With DFT-PBEsol, we obtain for polar orthorhombic (Pca21) HfO2 (stress-free, uniform polarization reversal with the polar and spacer layers swapping roles) (remark: the same calculation in r2SCAN+rVV10 missed its lab check; another path to the same state is lower; real films switch at far lower fields) an intrinsic coercive field from the path's steepest slope (forward) of 16.7 MV/cm and an intrinsic coercive field from the path's steepest slope (backward) of 16.7 MV/cm. With DFT (LDA), we obtain for wz-GaN with a cation-site Y concentration of 8.33% (uniform switching path through layered-hexagonal, (0001) film, ε_biax = -1%, one quasirandom Ga₄₄Y₄N₄₈ cell) (remark: the same calculation in r2SCAN+rVV10 missed its lab check; real films switch at far lower fields) an intrinsic coercive field from the path's steepest slope (forward) of 45.5 MV/cm and an intrinsic coercive field from the path's steepest slope (backward) of 45.5 MV/cm. With DFT-r2SCAN, we obtain for wurtzite GaN with Sc on 33.3% of the cation sites ((0001) film at -1% biaxial strain, one quasi-random Ga32Sc16N48 cell, uniform polarization reversal through the layered hexagonal structure) (remark: the same calculation in r2SCAN+rVV10 missed its lab check; real films switch at far lower fields) an intrinsic coercive field from the path's steepest slope (forward) of 29.3 MV/cm and an intrinsic coercive field from the path's steepest slope (backward) of 29.3 MV/cm. Calculations on wurtzite Al0.67Sc0.33N with Ca on 2.08% of the cation sites and Hf on 2.08% of the cation sites (stress-free, one quasi-random Al30Sc16HfCaN48 cell, uniform polarization reversal through the layered hexagonal structure) with DFT (LDA) (remark: the same calculation in r2SCAN+rVV10 missed its lab check; real films switch at far lower fields) yield an intrinsic coercive field from the path's steepest slope (forward) of 7.3 MV/cm and an intrinsic coercive field from the path's steepest slope (backward) of 6.8 MV/cm. Calculations on the polar o-phase of Hf₀.₅Zr₀.₅O₂ (Pca2_1) with Ge substituting 6.25% of the cations and 3.12% of the O sites left vacant without charge compensation (zero stress, single Hf₁₅Zr₁₅Ge₂O₆₂ SQS, homogeneous polarization switching via Pbcm, O ions crossing the cation planes) with DFT-r2SCAN (remark: the same calculation in r2SCAN+rVV10 missed its lab check; real films switch at far lower fields) yield an intrinsic coercive field from the path's steepest slope (forward) of 14.2 MV/cm and an intrinsic coercive field from the path's steepest slope (backward) of 14.4 MV/cm. Calculations on ZrO₂:Y (Pca2₁, 6.25% cation-site substitution, 1.56% of O sites vacant for charge balance) ((001) film with ε_xx = ε_yy = -2% in the film plane, one Zr₃₀Y₂O₆₃ SQS supercell, homogeneous reversal via space group Pbcm, O atoms traversing the cation planes) with r2SCAN+rVV10 (remark: this method missed its lab check; real films switch at far lower fields) yield an intrinsic coercive field from the path's steepest slope (forward) of 15.6 MV/cm and an intrinsic coercive field from the path's steepest slope (backward) of 16.8 MV/cm. With DFT (LDA), we obtain for cation-codoped polar orthorhombic HfO₂ containing La (6.25% of cation sites) and Mo (3.12% of cation sites) (zero stress, single Hf₂₉La₂MoO₆₄ SQS, homogeneous polarization switching via Pbcm, O ions crossing the cation planes) (remark: the same calculation in r2SCAN+rVV10 missed its lab check; real films switch at far lower fields) an intrinsic coercive field from the path's steepest slope (forward) of 18.7 MV/cm and an intrinsic coercive field from the path's steepest slope (backward) of 18.5 MV/cm. Calculations on polar orthorhombic (Pca21) HfO2 with Ca on 3.12% of the cation sites and compensating vacancies on 1.56% of the O sites ((001) film at 0% biaxial strain, one quasi-random Hf31CaO63 cell, uniform polarization reversal with oxygen crossing the cation planes, through Pbcm) with DFT-PBEsol (remark: the same calculation in r2SCAN+rVV10 missed its lab check; real films switch at far lower fields) yield an intrinsic coercive field from the path's steepest slope (forward) of 18.7 MV/cm and an intrinsic coercive field from the path's steepest slope (backward) of 18.7 MV/cm. With r2SCAN+rVV10, we obtain for the polar Pca2₁ phase of HfO₂ with 6.25 cat.% Sc and F on 3.12% of anion sites (zero stress, single Hf₃₀Sc₂O₆₂F₂ SQS, homogeneous polarization switching via Pbcm, O ions crossing the cation planes) (remark: this method missed its lab check; real films switch at far lower fields) an intrinsic coercive field from the path's steepest slope (forward) of 17.0 MV/cm and an intrinsic coercive field from the path's steepest slope (backward) of 17.0 MV/cm. Calculations on polar orthorhombic (Pca21) Hf0.5Zr0.5O2 with Mn on 6.25% of the cation sites and compensating vacancies on 3.12% of the O sites (stress-free, one quasi-random Hf15Zr15Mn2O62 cell, uniform polarization reversal with oxygen crossing the cation planes, through Pbcm) with DFT-r2SCAN (remark: the same calculation in r2SCAN+rVV10 missed its lab check; real films switch at far lower fields) yield an intrinsic coercive field from the path's steepest slope (forward) of 16.8 MV/cm and an intrinsic coercive field from the path's steepest slope (backward) of 17.0 MV/cm. With DFT-r2SCAN, we obtain for HfO₂:Ba (Pca2₁, 3.12% cation-site substitution, 1.56% of O sites vacant for charge balance) ((111) film with ε_xx = ε_yy = 0% in the film plane, one Hf₃₁BaO₆₃ SQS supercell, homogeneous reversal via space group Pbcm, O atoms traversing the cation planes) (remark: the same calculation in r2SCAN+rVV10 missed its lab check; real films switch at far lower fields) an intrinsic coercive field from the path's steepest slope (forward) of 20.6 MV/cm and an intrinsic coercive field from the path's steepest slope (backward) of 18.9 MV/cm. With r2SCAN+rVV10, we obtain for wz-GaN with a cation-site In concentration of 33.3% (uniform switching path through layered-hexagonal, (0001) film, ε_biax = +2%, one quasirandom Ga₃₂In₁₆N₄₈ cell) (remark: this method missed its lab check; real films switch at far lower fields) an intrinsic coercive field from the path's steepest slope (forward) of 33.5 MV/cm and an intrinsic coercive field from the path's steepest slope (backward) of 33.9 MV/cm. Calculations on cation-codoped polar orthorhombic Hf₀.₅Zr₀.₅O₂ containing Y (6.25% of cation sites) and Ta (6.25% of cation sites) (zero stress, single Hf₁₄Zr₁₄Y₂Ta₂O₆₄ SQS, homogeneous polarization switching via Pbcm, O ions crossing the cation planes) with r2SCAN+rVV10 (remark: this method missed its lab check; real films switch at far lower fields) yield an intrinsic coercive field from the path's steepest slope (forward) of 15.8 MV/cm and an intrinsic coercive field from the path's steepest slope (backward) of 15.8 MV/cm. Calculations on polar orthorhombic (Pca21) HfO2 with Ce on 9.38% of the cation sites (stress-free, one quasi-random Hf29Ce3O64 cell, uniform polarization reversal through the tetragonal structure) with r2SCAN+rVV10 (remark: this method missed its lab check; real films switch at far lower fields) yield an intrinsic coercive field from the path's steepest slope (forward) of 15.7 MV/cm and an intrinsic coercive field from the path's steepest slope (backward) of 14.7 MV/cm. Calculations on the polar Pca2₁ phase of ZrO₂ with 12.5 cat.% Sc and F on 6.25% of anion sites (stress-free boundary conditions, one quasirandom Zr₂₈Sc₄O₆₀F₄ simulation cell, whole-cell polarization switching that swaps polar and spacer layers) with DFT (LDA) (remark: the same calculation in r2SCAN+rVV10 missed its lab check; real films switch at far lower fields) yield an intrinsic coercive field from the path's steepest slope (forward) of 11.9 MV/cm and an intrinsic coercive field from the path's steepest slope (backward) of 6.0 MV/cm. Calculations on wurtzite AlN with Zn on 18.8% of the cation sites and compensating vacancies on 6.25% of the N sites (cell relaxed to zero stress, single Al₃₉Zn₉N₄₅ SQS, all units switched together via the layered hexagonal phase) with DFT (LDA) (remark: the same calculation in r2SCAN+rVV10 missed its lab check; real films switch at far lower fields) yield an intrinsic coercive field from the path's steepest slope (forward) of 25.6 MV/cm and an intrinsic coercive field from the path's steepest slope (backward) of 23.5 MV/cm. Calculations on Hf₀.₅Zr₀.₅O₂:Ga (Pca2₁, 6.25% cation-site substitution, 1.56% of O sites vacant for charge balance) ((001) film with ε_xx = ε_yy = 0% in the film plane, one Hf₁₅Zr₁₅Ga₂O₆₃ SQS supercell, all polar units switched together via the tetragonal phase) with DFT-r2SCAN (remark: the same calculation in r2SCAN+rVV10 missed its lab check; real films switch at far lower fields) yield an intrinsic coercive field from the path's steepest slope (forward) of 12.8 MV/cm and an intrinsic coercive field from the path's steepest slope (backward) of 5.1 MV/cm. With r2SCAN+rVV10, we obtain for wz-Al₀.₆₇Sc₀.₃₃N with a cation-site Y concentration of 8.33% (uniform switching path through layered-hexagonal, (0001) film, ε_biax = 0%, one quasirandom Al₂₈Sc₁₆Y₄N₄₈ cell) (remark: this method missed its lab check; real films switch at far lower fields) an intrinsic coercive field from the path's steepest slope (forward) of 21.6 MV/cm and an intrinsic coercive field from the path's steepest slope (backward) of 21.8 MV/cm. Calculations on cation-codoped polar orthorhombic HfO₂ containing Ga (12.5% of cation sites) and Ta (12.5% of cation sites) (zero stress, single Hf₂₄Ga₄Ta₄O₆₄ SQS, homogeneous polarization switching via Pbcm, O ions crossing the cation planes) with DFT (LDA) (remark: the same calculation in r2SCAN+rVV10 missed its lab check; real films switch at far lower fields) yield an intrinsic coercive field from the path's steepest slope (forward) of 14.7 MV/cm and an intrinsic coercive field from the path's steepest slope (backward) of 14.2 MV/cm. Calculations on wz-GaN with a cation-site Y concentration of 33.3% (uniform switching path through layered-hexagonal, (0001) film, ε_biax = +3%, one quasirandom Ga₃₂Y₁₆N₄₈ cell) with DFT-r2SCAN (remark: the same calculation in r2SCAN+rVV10 missed its lab check; real films switch at far lower fields) yield an intrinsic coercive field from the path's steepest slope (forward) of 21.6 MV/cm and an intrinsic coercive field from the path's steepest slope (backward) of 21.7 MV/cm. With r2SCAN+rVV10, we obtain for HfO₂:Nd (Pca2₁, 12.5% cation-site substitution, 3.12% of O sites vacant for charge balance) (zero stress, single Hf₂₈Nd₄O₆₂ SQS, homogeneous polarization switching via Pbcm, O ions crossing the cation planes) (remark: this method missed its lab check; the polar phase is strongly distorted; includes an atom's hop to another site; real films switch at far lower fields) an intrinsic coercive field from the path's steepest slope (forward) of 17.1 MV/cm and an intrinsic coercive field from the path's steepest slope (backward) of 17.9 MV/cm. Calculations on polar orthorhombic (Pca21) Hf0.5Zr0.5O2 with Sc on 6.25% of the cation sites and compensating vacancies on 1.56% of the O sites ((111) film at +1% biaxial strain, one quasi-random Hf15Zr15Sc2O63 cell, uniform polarization reversal with oxygen crossing the cation planes, through Pbcm) with DFT-PBEsol (remark: the same calculation in r2SCAN+rVV10 missed its lab check; real films switch at far lower fields) yield an intrinsic coercive field from the path's steepest slope (forward) of 17.4 MV/cm and an intrinsic coercive field from the path's steepest slope (backward) of 17.4 MV/cm. Calculations on o-Hf₀.₅Zr₀.₅O₂ (Pca2₁, polar) ((111) film with ε_xx = ε_yy = -3% in the film plane, one Hf₁₆Zr₁₆O₆₄ SQS supercell, homogeneous reversal via space group Pbcm, O atoms traversing the cation planes) with DFT-PBEsol (remark: the same calculation in r2SCAN+rVV10 missed its lab check; real films switch at far lower fields) yield an intrinsic coercive field from the path's steepest slope (forward) of 17.6 MV/cm and an intrinsic coercive field from the path's steepest slope (backward) of 16.0 MV/cm. Calculations on wurtzite GaN with Y on 16.7% of the cation sites ((0001) film at -2% biaxial strain, one quasi-random Ga40Y8N48 cell, uniform polarization reversal through the layered hexagonal structure) with r2SCAN+rVV10 (remark: this method missed its lab check; real films switch at far lower fields) yield an intrinsic coercive field from the path's steepest slope (forward) of 46.1 MV/cm and an intrinsic coercive field from the path's steepest slope (backward) of 44.5 MV/cm.